bare Ru(0001), reaction [C4H9S]* + Al(iBu)3 → iBu* + [C4H9S]Al(iBu)2 (Al(iBu)3 = triisobutylaluminium) at a full inhibitor layer of butanethiol (bound by BuSH → C4H9S* + ½ H2; 5.7 per nm²), less one molecule per cell,, 1.57 nm² cell, gas at 10 Pa by transition-state theory on r²SCAN+rVV10 (remark: not checked against measurements; a higher saddle may lie on the way; an inhibitor lifts off the surface, over an unknown barrier; an unconfirmed saddle; with estimated vibrations) => log10 of the first-order pre-exponential factor for reaction of the adsorbed species in s⁻¹ at 250 °C 13.0, log10 of the forward rate constant from the adsorbed state (s⁻¹) at 250 °C -5.6